r2SCAN meta-GGA run on MnSn4 in I4/mmm, tetragonal finished: E_form = 0.05 eV/atom
rev-vdW-DF2 run on Mg2Al2Se3S2 in P-3m1, trigonal finished: E_form = -1.19 eV/atom
r²SCAN+rVV10 run on KGaSb4 in Pnma, orthorhombic finished: E_form = -0.31 eV/atom
r2SCAN meta-GGA run on rubinite (Ca3Ti2Si3O12) finished: E_form = -3.27 eV/atom
r²SCANh run on orthorhombic indium orthovanadate finished: E_form = -2.29 eV/atom
r2SCAN meta-GGA run on ordered Mg0.9375Cd0.0625 in P-6m2, hexagonal finished: E_form = -0.01 eV/atom
r2SCAN meta-GGA run on half-Heusler MgPtSb finished: E_form = -0.79 eV/atom
r²SCAN+U run on Pr2MnZrO6 in P2_1/c, monoclinic finished: E_form = -3.41 eV/atom
r2SCAN meta-GGA run on Ce3Ta2N6 in I4/mmm, tetragonal finished: E_form = -1.62 eV/atom
HSE06 hybrid DFT run on ordered Zr0.75Ti0.25O2 in Fmm2, orthorhombic finished: E_form = -3.47 eV/atom
r2SCAN meta-GGA run on LaCoSi3 in I4mm, tetragonal finished: E_form = -0.62 eV/atom
HSE06 hybrid DFT run on Ba2InNbO6 in Fm-3m finished: E_form = -2.70 eV/atom
r²SCAN+rVV10 run on Ba4P2O in Cmce, orthorhombic finished: E_form = -1.72 eV/atom
r²SCAN+U run on Mg3Fe4V6O24 in P-1, triclinic finished: E_form = -2.32 eV/atom
r2SCAN meta-GGA run on Mg2Ge3O8 in C2/m, monoclinic finished: E_form = -2.13 eV/atom
r2SCAN meta-GGA run on ordered InSb0.5P0.5 in I-42d, tetragonal finished: E_form = -0.29 eV/atom
r²SCANh run on La(CN2)Cl in P2_1/m, monoclinic finished: E_form = -1.49 eV/atom
r2SCAN meta-GGA run on Au3Sn in I4/mmm, tetragonal finished: E_form = 0.01 eV/atom
r2SCAN meta-GGA run on Rh4Zn3Sn in Im-3m, cubic finished: E_form = -0.51 eV/atom
r²SCAN+U+rVV10 run on Fe9Ti7O24 in P1 finished: E_form = -2.48 eV/atom
r²SCAN+rVV10 run on Th4SbTe3 in P4/mmm, tetragonal finished: E_form = -1.21 eV/atom
r2SCAN meta-GGA run on Ca3Bi2O7 in Cmc2_1, orthorhombic finished: E_form = -2.16 eV/atom
r2SCAN meta-GGA run on V3CrC in C2/m finished: E_form = -0.26 eV/atom
r²SCAN+rVV10 run on LiBa2Ir in R3m, rhombohedral finished: E_form = -0.12 eV/atom